Relaxed structures from a DFT study of the aqueous cleavage of the Y-O bond of YCl2(H2O)-OY(OH)2(H2O) (a cluster model of Y2O3) by H3PO4; 3 further explicit waters

They can include metastable forms and fragments. Learned potentials proposed many of the starting structures.

An intermediate (2 Cl, 15 H, 12 O, 1 P and 2 Y atoms, singlet), relaxed in B3LYP-D4 in a continuum of water:
32
pbc="F F F"
O 2.625 3.231 0.956
Y 1.588 1.036 0.925
O -0.051 1.464 2.554
O 3.164 0.421 2.167
O 0.831 -0.973 0.299
Y -0.913 -1.475 -1.026
O -1.082 -3.579 0.134
Cl -3.207 -1.971 -2.368
Cl 0.313 -0.141 -3.09
O -2.308 -1.186 0.852
P -2.681 0.278 0.59
O -4.232 0.335 0.136
O -2.561 1.224 1.753
O -1.823 0.655 -0.646
O 0.251 -3.15 -2.322
O 0.039 2.441 -0.274
O 2.611 0.966 -1.246
H 2.08 4.022 0.815
H 0.033 1.015 3.409
H 3.953 0.445 2.718
H 1.962 0.642 -1.916
H -0.729 1.833 -0.498
H -1.148 -4.437 -0.316
H -1.018 1.387 2.285
H -4.397 -0.256 -0.623
H 3.238 3.455 1.674
H -0.035 -4.075 -2.391
H 0.562 -2.892 -3.205
H 0.366 2.786 -1.118
H -1.779 -3.576 0.81
H 1.386 -1.723 0.559
H 2.963 1.798 -1.599

An intermediate (2 Cl, 15 H, 12 O, 1 P and 2 Y atoms, singlet), relaxed in B3LYP-D4 in a continuum of water:
32
pbc="F F F"
O 0.181 1.879 1.29
Y -1.742 0.781 0.404
O -1.358 2.186 -1.404
O -3.68 0.096 0.051
O -0.6 -0.724 -1.137
Y 1.802 -0.248 -1.689
O 0.926 1.641 -2.334
Cl 4.302 0.286 -2.252
Cl 1.458 -1.986 -3.639
O 2.156 -2.003 -0.093
P 2.296 -1.093 1.145
O 3.782 -1.257 1.745
O 1.377 -1.392 2.295
O 2.159 0.332 0.552
O -2.692 2.495 1.736
O -1.158 -0.83 1.992
O -0.279 -3.161 -0.276
H 0.21 2.052 2.243
H -2.005 2.205 -2.125
H -4.628 -0.063 0.086
H -0.317 -3.811 -0.994
H -1.637 -1.673 1.96
H 1.434 2.41 -2.628
H -0.425 2.013 -1.835
H 4.486 -1.113 1.09
H 0.993 1.33 1.076
H -3.626 2.745 1.645
H -2.209 3.31 1.949
H -0.184 -1.061 2.117
H -0.604 -1.689 -0.821
H -1.097 -0.72 -1.974
H 0.68 -2.933 -0.176

An intermediate (2 Cl, 15 H, 12 O, 1 P and 2 Y atoms, singlet), relaxed in B3LYP-D4 in a continuum of water:
32
pbc="F F F"
O -1.551 -1.131 -3.618
Y -0.806 -0.889 -1.702
O 1.408 -0.456 -2.34
O -0.379 -3.197 -1.36
O 0.304 -0.818 0.523
Y 1.285 1.353 1.367
O 1.011 2.596 -0.686
Cl 2.302 3.524 2.404
Cl 3.408 0.537 -0.176
O -1.004 1.74 1.204
P -1.41 0.891 2.48
O -1.805 -0.531 1.989
O -2.474 1.552 3.315
O -0.01 0.78 3.168
O -1.366 1.333 -1.253
O 2.649 0.018 2.817
O -2.716 -1.204 -0.348
H -1.855 -1.311 -4.512
H 1.61 -0.021 -3.183
H 0.164 -3.485 -0.608
H -0.128 -3.765 -2.106
H 2.441 0.048 3.765
H 1.75 2.562 -1.313
H 0.219 2.279 -1.174
H -0.496 -0.899 1.158
H 2.076 -0.133 -1.687
H -1.376 1.504 -0.236
H -2.164 1.727 -1.638
H 3.616 -0.006 2.748
H 0.881 -1.581 0.693
H -3.088 -2.097 -0.288
H -2.494 -0.919 0.599

The products' complex (2 Cl, 15 H, 12 O, 1 P and 2 Y atoms, singlet), relaxed in B3LYP-D4 in a continuum of water:
32
pbc="F F F"
O -0.293 1.437 1.01
Y -2.239 0.066 0.646
O -1.903 0.881 -1.536
O -4.2 -0.634 0.48
O -1.29 -1.893 -0.265
Y 2.054 -0.092 -1.259
O 0.593 1.552 -1.479
Cl 4.525 -1.2 -1.046
Cl 1.272 -1.405 -3.39
O 1.338 -1.951 0.019
P 1.841 -1.431 1.392
O 3.228 -2.184 1.715
O 0.947 -1.703 2.566
O 2.154 0.053 1.1
O 3.452 1.514 -2.32
O -1.523 -0.877 2.656
O -3.184 2.13 1.367
H 0.493 0.959 1.353
H -2.131 0.306 -2.282
H -5.158 -0.718 0.476
H -2.672 2.954 1.374
H -2.06 -1.584 3.047
H 0.809 2.373 -1.942
H -0.927 1.15 -1.654
H 3.871 -2.05 0.982
H 0.032 1.702 0.102
H 3.088 2.213 -2.886
H 4.342 1.319 -2.655
H -0.569 -1.21 2.645
H -0.293 -1.961 -0.184
H -1.499 -2.092 -1.19
H -4.098 2.377 1.157

An intermediate (2 Cl, 15 H, 12 O, 1 P and 2 Y atoms, singlet), relaxed in B3LYP-D4 in a continuum of water:
32
pbc="F F F"
O 2.973 -1.898 2.679
Y 2.261 -0.233 1.083
O 4.235 0.447 0.94
O 1.47 0.958 2.997
O 1.194 1.319 -0.143
Y -0.998 1.62 -0.351
O -3.321 1.843 -0.688
Cl -0.641 3.914 -1.562
Cl -1.273 2.33 2.182
O -0.909 0.352 -2.441
P -1.234 -1.153 -1.808
O -2.502 -1.669 -2.432
O -0.02 -2.027 -1.993
O -1.418 -0.635 -0.357
O 2.231 -1.734 -0.718
O 0.24 -1.457 1.527
O -4.63 -0.194 -1.756
H 3.906 -2.16 2.734
H 5.176 0.636 0.997
H 0.631 1.444 2.822
H 2.067 1.6 3.413
H -0.451 -1.212 0.849
H -3.858 1.107 -1.111
H -3.781 2.676 -0.868
H -5.111 0.036 -2.565
H 2.458 -2.708 2.816
H 2.924 -1.637 -1.388
H 1.357 -1.835 -1.22
H -0.173 -1.333 2.394
H 1.776 1.947 -0.596
H -0.703 0.429 -3.386
H -3.874 -0.775 -2.053
